DFT results

crystal & symmetry & case & experiment & theory & remark & surface energy [J/m2] \\
\hline
ScGaO$_3$(001) & C2/c & 10.6 Å thick film & - & HISS & doubtful: it includes the strain energy of another functional's geometry & 1.48 \\
SbVO4 & P21/c & (001) surface, 5.2 Å film & - & WC & not the ground state; doubtful: it includes the strain energy of another functional's geometry & -0.04 \\
Cd2Zn2Se3Te & R3m & (11-20) surface, 8.4 Å film & - & SevenNet-0 (machine-learned potential) & - & 0.23 \\
SrPdSi$_3$(100) & I4mm & 6.4 Å thick film & - & PBEsol & - & 1.03 \\
ZrFeSb(11$\bar{2}$0) & P6$_3$mc & 8.6 Å thick film & - & PBEsol & doubtful & 1.72 \\
Pt$_2$Pd$_3$Zn$_2$(100) & C2/m & 8.7 Å thick film & - & HSE06 & doubtful: it includes the strain energy of another functional's geometry & 1.65 \\
CrRh$_2$Co(100) & I4/mmm & 3.7 Å thick film & - & PBEsol & doubtful & 2.82 \\
Pb$_5$S$_2$Se$_3$(001) & Immm & 10.6 Å thick film & - & HSEsol & doubtful: it includes the strain energy of another functional's geometry & 0.56 \\
CsMgTlTe$_2$(010) & C2/m & 9.4 Å thick film & - & optPBE-vdW & doubtful: it includes the strain energy of another functional's geometry & 0.31 \\
Ga$_2$PSb(010) & Cm & 4.1 Å thick film & - & r2SCAN & - & 0.50 \\
Sc$_2$CuSe(001) & Cmcm & 11.6 Å thick film & - & HISS & doubtful: it includes the strain energy of another functional's geometry & 1.18 \\
L12 Fe$_3$Ga(311) & - & 6.5 Å thick film & - & r2SCAN+rVV10 & doubtful: it includes the strain energy of another functional's geometry & 2.59 \\
BaSr & P-3m1 & (10-10) surface, 11.0 Å film & - & r2SCAN+SOC & - & 0.35 \\
tetragonal CsO$_2$(001) & - & 14.3 Å thick film & - & rev-vdW-DF2 & doubtful: it includes the strain energy of another functional's geometry & 0.19 \\
BaGeP$_2$(110) & I$\bar{4}$2d & 10.2 Å thick film & - & PBEsol & - & 0.53 \\
PrAgPb & P63mc & (10-10) surface, 8.4 Å film & - & PBEsol & not the ground state & 1.18 \\
Al$_5$As$_3$Sb$_2$(100) & Imm2 & 8.3 Å thick film & - & PET-MAD-S 1.6 (machine-learned potential) & - & 0.71 \\
Au5Al & P-62m & (10-10) surface, 8.6 Å film & - & HSE12s & doubtful: it includes the strain energy of another functional's geometry & 0.96 \\
CaIn$_2$Ir$_4$Sn$_4$(001) & I$\bar{4}$2m & 4.8 Å thick film & - & r2SCAN & - & 1.44 \\
Ca$_3$Al$_2$O$_6$(101) & I4/mmm & 10.8 Å thick film & - & WC & doubtful: it includes the strain energy of another functional's geometry & 1.08 \\
CdO(0001) & P6$_3$/m & 5.6 Å thick film & CdO (Fm-3m): mean surface energy 0.5 J/m² (rough surface enthalpy from heat of dissolution of powder, heat of solution calorimetry) & HSE06 & - & 0.67 \\
TiW$_2$(001) & I4/mmm & 14.2 Å thick film & - & r2SCAN & - & 4.57 \\
Cs2KRhF6 & Fm-3m & (110) surface, 9.6 Å film & - & r2SCAN & - & 0.42 \\
Pd$_2$Ga$_2$Al(11$\bar{2}$0) & P$\bar{3}$m1 & 8.4 Å thick film & - & r2SCAN & - & 1.25 \\
Ca$_2$CrN$_3$(100) & P$\bar{1}$ & 4.7 Å thick film & - & revTPSS & doubtful: it includes the strain energy of another functional's geometry & 0.97 \\
Sr$_2$V$_2$O$_7$(110) & C2/m & 5.9 Å thick film & - & PBEsol & - & 0.57 \\
CrCo$_5$Ga$_4$(110) & P4/mmm & 4.0 Å thick film & - & PET-OMat-S (machine-learned potential) & - & 1.58 \\
VNiGa(110) & I4mm & 11.3 Å thick film & - & PBEsol & - & 2.05 \\
LiBaP(11$\bar{2}$0) & P6$_3$/mmc & 11.2 Å thick film & - & MACE-MPA-0 (machine-learned potential) & - & 0.73 \\
Sc$_2$FeSi$_2$(010) & C2/m & 7.9 Å thick film & - & r2SCAN & - & 1.94 \\
LuSn$_2$(001) & Cmcm & 4.3 Å thick film & - & HSE06 & doubtful: it includes the strain energy of another functional's geometry & 0.80 \\
CaAu$_2$Si$_2$(100) & I4/mmm & 6.5 Å thick film & - & r2SCAN & - & 1.00 \\